Computed values

According to HSE06 on r2SCAN geometries, an H atom (neighbours Ga at 1.70 Å (which has 4 O), Zn at 1.81 Å (3 O); nearest O at 2.53 and 2.58 Å) at an O vacancy holding one H (charge 0; as H on metal; the missing O was bonded to 2 Ga and 1 Zn; nearest metals Ga at 1.8 Å, Ga at 2.0 Å, Zn at 2.1 Å, Ga at 2.9 Å and Ga at 3.6 Å) in amorphous In-Ga-Zn oxide (In:Ga:Zn = 1:4:1) (remark: a learned potential made the glass; it may ionize in a larger cell; this form is never the stable one in HSE06) has an atomic s spin population ρ<sub>s</sub> in the PAW sphere of 0.025 electrons. At the r²SCAN level, an O atom (neighbours Ga at 1.87 Å (which has 4 O), Zn at 1.98 Å (4 O), Zn at 2.03 Å (4 O), Zn at 2.15 Å (4 O); 2.49 Å from the defect) at interstitial H (charge 0; as H on metal; nearest metals Zn at 1.7 Å, Zn at 1.9 Å, Zn at 2.9 Å, Zn at 3.0 Å and Ga at 3.1 Å) in amorphous ternary oxide containing gallium and zinc in a mole ratio of 1 to 2 (remark: a learned potential made the glass; this form is never the stable one in HSE06) shows an atomic s spin population ρ<sub>s</sub> in the PAW sphere of 0.005 electrons and a p-orbital spin population in the atom's PAW sphere of 0.092 electrons.